Calculations on Na2SnS2Te in No. 44 (constrained to the Ag2SnS2Te lattice) with PBEsol yield an electron band mass of 0.24 m0. With r2SCAN, we obtain for CsHSb2MoO9 in No. 14 an electron band mass of 3.99 m0. Calculations on Sr2Ca2SiGe in No. 74 ((001) biaxial strain, ε = +3%) with WC yield an electron band mass of 0.27 m0. Calculations on ordered BeBr1.5I0.5 in No. 8 with GLLB-SC (remark: doubtful) yield an electron band mass of 0.91 m0. Calculations on H6VO3F3 in No. 160 with PBEsol (remark: doubtful: the gap is so narrow that the bands may be inverted) yield an electron band mass of 7.54 m0. With HSE06+D3, we obtain for Mg2Al2Se5 in No. 164 (shear strain of +1.5% between the [1-100] and [0001] directions) an electron band mass of 0.20 m0. With HSEsol, we obtain for Sr2AuSbO6 in No. 12 an electron band mass of 2.82 m0. Calculations on Ge4SSeTe2 in No. 12 with AM05 (remark: doubtful: the gap is so narrow that the bands may be inverted) yield an electron band mass of 0.08 m0.